Simulation summary

We ran rev-vdW-DF2//r2SCAN+rVV10 on the etch step (*O)2Si(CH3)2 + HF(g) + HF(g) → (*O)SiF(CH3)2 + *OH + HF(g) (HF breaking the Si-O back bond, with a second HF as the proton's relay) on amorphous SiO2 with 4.1 Si-CH3 per nm² (at the Si that starts bonded to O at 1.64, O at 1.65, C at 1.84 and C at 1.85 Å, whose 1.65 Å bond breaks, 1.45 nm² cell) (remark: not checked against measurements; a better way to the gas may need less; may include the release of crowding strain; one patch of a glass that a learned potential made; one site of one small amorphous model) and found that its desorption energy of the gas-phase product is 0.14 eV. When F substituting for one Ru atom at a depth of 1.3 Å in Al-terminated RuAl(100) (F displaced from the lattice site after relaxation) is calculated with r2SCAN+rVV10 on rescaled rev-vdW-DF2 geometries (remark: the same calculation in rev-vdW-DF2 missed its lab check on pure metals; metastable, as the impurity lies over 1 eV lower away from the site), the substitution energy of F for Ru (F referenced to gas-phase HF minus ½ H2, Ru to solid Ru) is 2.52 eV and the solute segregation energy (zero at the corresponding site 4.3 Å deep, negative where this site is more stable) is 0.24 eV. We ran LDA on rescaled PBEsol geometries on the (5 0 1) surface plane of Cu (copper) in Fm-3m, no. 225 (stepped surface with (100) terraces, unreconstructed) (remark: not checked against measurements) and found that its surface energy σ is 2.1 J/m2. As measured, Cu (Fm-3m) has a mean surface energy of 1.67 J/m² (solid-vapour, used for boundary data at 1065 C). We ran r2SCAN molecular dynamics on the recoil ejection of F from the surface of initially bare TiN(100), then modified (added F: 5.6 per nm²) (kick along the outward normal to the F atom, which has 1 F-Ti bond to the surface and is outermost, 0.71 nm² cell at 0 K) (remark: not checked against measurements; the fragment may still share charge with the slab where its flight was stopped) and found that its recoil ejection threshold is 6.34 eV and its ratio of threshold recoil energy to frozen-atom removal energy is 1.05. We ran detailed balance with unit sticking on optB88-vdW//rev-vdW-DF2 on atomic I adsorbed on Al-terminated θ-CuAl2(001) (remark: the same calculation in rev-vdW-DF2 missed its lab check on binding energies) and found that its log10 k_des (s⁻¹) at 200 °C is -15.9, its log10 k_des (s⁻¹) at 300 °C is -10.7 and its log10 k_des (s⁻¹) at 400 °C is -7.1. When CrB-type nickel monoboride (r2SCAN-relaxed structure, a < c < b) is calculated with DFT-HSE06, the specific Sharvin conductance, (001) plane is 0.846 ×10¹⁵ S/m², the specific Sharvin conductance, (100) plane is 0.612 ×10¹⁵ S/m², the specific Sharvin conductance, (010) plane is 0.688 ×10¹⁵ S/m², the specific Sharvin conductance, (110) plane is 0.623 ×10¹⁵ S/m², the specific Sharvin conductance, (101) plane is 0.687 ×10¹⁵ S/m² and the specific Sharvin conductance, (011) plane is 0.793 ×10¹⁵ S/m². We ran r2SCAN+rVV10 on the reaction C3H9OSi* + H* → C3H10OSi at a full inhibitor layer of chlorotrimethylsilane (bound by SiMe3Cl + H* → SiC3H9* + HCl; 2.7 per nm²) on amorphous Al2O3 with 7.2 OH per 100 Å² of surface (1.11 nm² supercell) (remark: one patch of a glass that a learned potential made; the slab has a lower form) and found that its Bader charge on the reacting Al atom in the transition state is 2.59 e and its Bader charge on the reacting H atom in the transition state is 0.64 e. We ran DFT-HSE06 on a vacant oxygen site (Va_O) in m-hafnium oxide (at the O site with 3 Hf neighbors (average distance 2.08 Å), spin moment 0 μB in the +2 charge state and 1 μB in the +1 charge state) (remark: such values missed their lab check) and found that its reorganisation energy λ for q = +2, starting at the q = +1 equilibrium geometry is 1.27 eV, its Huang–Rhys S of the final charge state +2 after a vertical transition at the geometry of charge state +1 is 43, its ħω_eff, charge state q = +2, along the +2/+1 configuration coordinate is 25 meV, its reorganisation energy λ for q = +1, starting at the q = +2 equilibrium geometry is 1.26 eV, its Huang–Rhys S of the final charge state +1 after a vertical transition at the geometry of charge state +2 is 42 and its ħω_eff, charge state q = +1, along the +2/+1 configuration coordinate is 26 meV. When nitrogen-site antimony (Sb_N) in GaN (gallium nitride) (charge +1, spin 1/2, about C1 symmetry, nucleus: N with 4 Ga at 1.91 to 1.98 Å, 3.26 Å from the atom with the most spin) is calculated with PBEsol on HSE06 geometries, the isotropic hyperfine parameter A_iso of ¹⁴N is 7.97 MHz, the ¹⁴N anisotropic hyperfine constant b (A∥ = a + 2b) is 4.18 MHz, the ¹⁴N NQCC is 0.53 MHz and the atomic spin population (Voronoi partitioning) is 0.083 electrons. We ran ωB97M-V//ωB97X-D3(BJ) on the gas-phase abstraction Ru(C2H5)Cp(CO)2 + OH → Ru(C2H4)Cp(CO)2 + H2O and found that its κ_Eckart (highest TS, 100 °C) is 1, its κ_Eckart (highest TS, 200 °C) is 1, its κ_Eckart (highest TS, 300 °C) is 1 and its κ_Eckart (highest TS, 400 °C) is 1. We ran harmonic transition-state theory on r2SCAN+rVV10//rev-vdW-DF2 on the reaction Co(cyclo[CCHCHCHCH])(CO)2* → Co(CO)2* + cyclo[CCHCHCHCH]* on Co/Si-terminated CoSi(100) (remark: the same calculation in rev-vdW-DF2 missed its lab check on barriers; the energy of spin polarization is rev-vdW-DF2's; the barrier may be far too high, as the path may not begin at the reactant's lowest pose; only an estimate, as no saddle converged; the slab's lower magnetic state isn't used) and found that its log10 k_fwd (s⁻¹) at 200 °C is 2.4, its log10 k_fwd (s⁻¹) at 300 °C is 4.5 and its log10 k_fwd (s⁻¹) at 400 °C is 5.9. When the reaction Ru(EtCp)2 → C14H17Ru* + H* (by C-H scission; Ru(EtCp)2 = bis(ethylcyclopentadienyl)ruthenium) on clean (110) facet of W (in-plane cell area 1.13 nm², pressure of the gas 10 Pa) is calculated with transition-state theory on rev-vdW-DF2//r2SCAN+rVV10 (remark: this method missed its lab check on sticking probabilities; crowded by its periodic images), the decadic logarithm of the reverse reaction rate constant, k in s⁻¹, at 250 °C is 4.4 and the log10 of the reactive uptake coefficient at 250 °C is 0.0. We ran ωB97M-V//ωB97X-D3(BJ) on gaseous Si(OH)3(OMe) (name: trihydroxy(methoxy)silane) and found that its O 2p component of the MO emptied upon vertical ionization is 77 %, its H 1s component of the MO emptied upon vertical ionization is 13 %, its C 2p component of the MO emptied upon vertical ionization is 7 % and its r.m.s. radius of the orbital that loses an electron on vertical ionisation is 1.5 Å. We ran r2SCAN+rVV10 on the reaction SiH3Cl(g) → SiH3* + Cl* (dissociative adsorption) at the two atoms of one dimer (bare Ge and bare Ge) on otherwise H-covered Si(001)-2×1 (2.36 nm² cell) (remark: not checked against measurements) and found that its precursor-state adsorption energy before reaction (negative = bound) is -0.42 eV and its energy change on going from the separated reactants to the product is -1.72 eV. When carbon at a substitutional site complexed with zinc at a substitutional site (C_Si–Zn_Si) in Si (silicon) (total magnetic moment 2 μB for q = 0 and 1 μB for q = -1) is calculated with DD-r2SCAN (remark: the spin is unsure), the E(0/-1) - E_VBM is 0.33 eV and the E_CBM - E(0/-1) is 0.82 eV. When carbon-site chromium (Cr_C) in 4H-silicon carbide (at the 2a Wyckoff position with 4 Si nearest neighbours, average distance 1.89 Å) is calculated with DFT-HSE06, the nearest-neighbour Cr–C distance, charge state +3 is 2.12 Å, the magnitude of the Cr displacement from its lattice site for defect charge +3 is 1.32 Å, the nearest-neighbour Cr–C distance, charge state +2 is 2.13 Å, the magnitude of the Cr displacement from its lattice site for defect charge +2 is 1.34 Å, the nearest-neighbour Cr–C distance, charge state +1 is 2.14 Å and the magnitude of the Cr displacement from its lattice site for defect charge +1 is 1.32 Å. When *CH3CH → *CH2CH + *H over Co(0001) is calculated with optB88-vdW//rev-vdW-DF2 (remark: not checked against measurements), the reaction energy with each species adsorbed separately is -0.08 eV. We ran r2SCAN+rVV10 on an orthorhombic (Pca2_1) Hf0.5Zr0.5O2(001) ferroelectric capacitor with Mo(110) electrodes at zero bias (8 cation planes thick, ordered alloy, bcc Mo strained to fit the film, abrupt single-domain model, polarization counted from cubic fluorite, with 1/2 O added for each outermost cation at its top interface, polarized toward the top interface, at the interface that the polarization points toward) (remark: not checked against measurements) and found that its number of contacts per unit area between film O and electrode Mo atoms is 20.2 per nm², its minimum d(O–Mo) across the interface (film O, electrode Mo) is 2.09 Å, its avg. contact length, film O to electrode Mo is 2.20 Å, its number of contacts per unit area between film Hf and electrode Mo atoms is 12.6 per nm², its minimum d(Hf–Mo) across the interface (film Hf, electrode Mo) is 2.92 Å and its avg. contact length, film Hf to electrode Mo is 3.33 Å. We ran DFT-r2SCAN on hydrogen interstitial (H_i) in amorphous In-Ga oxide with In:Ga = 3:1 (defect charge +1, OH group bound through O to two In (2.13, 2.25 Å) and one Ga (2.20 Å), next-nearest O at 1.92 Å from H) (remark: a learned potential made the glass; this method's wavenumbers just missed their lab check) and found that its O-H stretching mode frequency (harmonic) is 3553 cm⁻¹, its O-H bond length is 0.974 Å and its net Bader charge of H is 0.58 e. When the reaction Ru(chd)(CO)3 → C9H7O3Ru* + H* (by C-H scission; Ru(chd)(CO)3 = tricarbonyl(1,3-cyclohexadiene)ruthenium) at a full inhibitor layer of (dimethylamino)trimethylsilane (bound by SiMe3(NMe2) → SiC5H14N* + ½ H2; 1.9 per nm²) on clean (0001) facet of Ru (1.57 nm² supercell) is calculated with rev-vdW-DF2//r2SCAN+rVV10 (remark: not checked against measurements; the inhibitors move aside, over an unknown barrier), the reaction energy with the products still adsorbed, referenced to the separated reactants is -1.94 eV. We ran PBEsol on HSE06 geometries on nitrogen-site germanium (Ge_N) in AlN (aluminum nitride) (charge 0, spin 1/2, about C1 symmetry, nucleus: Al with 4 N at 1.87 to 1.90 Å, 4.83 Å from the atom with the most spin) (remark: the sign means little, as η is near 1) and found that its ²⁷Al CQ is 2.12 MHz. We ran DFT-HSE06 on TaN (tantalum nitride) in P-62m, no. 189 (at the r2SCAN equilibrium geometry) and found that its resistivity–mean free path product for transport along a, constant-λ approximation is 36.5 ×10⁻¹⁶ Ω m², its ρλ along the c axis at constant λ is 43.2 ×10⁻¹⁶ Ω m² and its ρ·λ (constant-MFP model, with ρ taken as 3/Tr σ) is 38.5 ×10⁻¹⁶ Ω m². When nickel-site beryllium (Be_Ni) in B31 nickel monosilicide is calculated with DFT-r2SCAN (remark: not checked against measurements), the relaxation volume is 0.0 Å^3, the slope of the defect formation energy versus biaxial strain in the (001) plane (tensile positive) is -34 meV/% and the dE_f/dε (uniaxial stress ∥ [100], tensile ε > 0) is 19 meV/%. We ran a collision-limit estimate on r2SCAN-D4//PBE0-D3(BJ) on the gas-phase reaction [BH2(vinyl)]2 → 2 BH2(vinyl) (remark: not checked against measurements) and found that its log10(k∞,max/s⁻¹) at 200 °C is 4.2, its log10(k∞,max/s⁻¹) at 300 °C is 6.9 and its log10(k∞,max/s⁻¹) at 400 °C is 8.8. We ran DFT-HSE06 on an O vacancy with added N near the interface of monoclinic HfO2(001) on amorphous SiO2 (0.2 Å inside the m-HfO2 layer, measured from interface 1) (remark: one site in one model; a lower electronic state wasn't relaxed; includes a wider rearrangement of the stack; this method missed its lab check) and found that its +3/+2 transition energy with respect to the valence-band top of monoclinic HfO2 is 1.44 eV. We ran r2SCAN ΔSCF on an In atom (with a share of the trapped electrons; neighbours O at 2.08, 2.22, 2.28 and 2.59 Å; nearest metal In at 2.84 Å; 2.0 Å from the defect) at an O vacancy (charge 0; the missing O was bonded to 3 In and 1 Ga; nearest metals In at 2.0 Å, In at 2.1 Å, In at 2.3 Å, Ga at 2.6 Å and In at 3.5 Å) in amorphous 5:1:3 indium-gallium-zinc oxide (remark: not checked against measurements; a learned potential made the glass; it may ionize in a larger cell) and found that its In 3d XPS binding energy shift vs. the mean over In atoms in the defect-free film is -0.39 eV. We ran r2SCAN+rVV10 on polar orthorhombic (Pca21) ZrO2 ((111)-oriented film under +3% epitaxial (biaxial) strain, coherent switching by the shift-across (SA) path through Pbcm) and found that its mean anion displacement relative to the cations is 0.804 Å and its effective charge of an anion over its travel is -2.03 e. When an O atom (bonded to 2 In, 1 Ga and 1 Zn; 3.47 Å from the defect) at an O vacancy holding two H (charge +2; as one H on metal and a hydroxyl; the missing O was bonded to 1 In, 1 Ga and 1 Zn; nearest metals Zn at 1.9 Å, Ga at 2.0 Å, In at 2.5 Å, Ga at 2.7 Å and Ga at 3.1 Å) in glassy InGaZnO4 is calculated with HSE06 on r2SCAN geometries (remark: such values missed their lab check; a learned potential made the glass), the ¹⁷O quadrupole coupling C_Q (eQV_zz/h) is -3.05 MHz. We ran r2SCAN+rVV10 on single Al atom on freestanding monolayer 1H-MoS2 with one Mo and three adjacent S atoms removed from the upper face (at the site where it settles coming from above) and found that its q_Bader(Al) is 1.97 e, its Hirshfeld magnetic moment of Al is 0.05 μB, its M_tot is 1 μB, its nearest-neighbour Al–S distance is 2.22 Å and its nearest-neighbour Al–Mo distance is 2.67 Å. When an O atom (bonded to 2 In and 2 Ga; 2.22 Å from the defect) at an O vacancy (charge +2; the missing O was bonded to 2 In and 1 Ga; nearest metals Ga at 2.1 Å, In at 2.4 Å, In at 2.7 Å, Ga at 3.0 Å and Ga at 3.4 Å) in amorphous indium gallium oxide with an atomic In:Ga ratio of 1:2 is calculated with HSE06 on r2SCAN geometries (remark: such values missed their lab check; a learned potential made the glass), the ¹⁷O quadrupole coupling C_Q (eQV_zz/h) is 2.22 MHz. When the gas-phase electron-impact dissociative ionization HfF3Cl + e⁻ → Cl⁺ + HfF3 + 2e⁻ is calculated with ωB97M-V//ωB97X-D3(BJ) (remark: not checked against measurements), the thermochemical onset at 0 K is 18.32 eV. We ran transition-state theory on r2SCAN+rVV10 with PBEsol's prefactor on a single Ru atom adsorbed on Rh(111) at a biaxial strain of −3% (remark: not checked against measurements; the slab's magnetism may be an artefact) and found that its jump rate per path along the easiest diffusion direction at 25 °C is 3.2e+10 s⁻¹ and its jump rate per path along the easiest diffusion direction at 100 °C is 7.5e+10 s⁻¹.